DFT results

HSE06 on r2SCAN geometries gives an O atom (bonded to 2 In and 1 Ga; 2.43 Å from the defect) at an O vacancy (charge +2; the missing O was bonded to 2 In and 1 Zn; nearest metals In at 2.2 Å, Zn at 2.5 Å, Ga at 2.9 Å, In at 3.4 Å and Zn at 3.5 Å) in non-crystalline InGaZnO4 formed by cooling at 3 kelvin per picosecond (remark: such values missed their lab check; a learned potential made the glass) a nuclear quadrupole coupling constant C_Q of ¹⁷O of 4.75 MHz.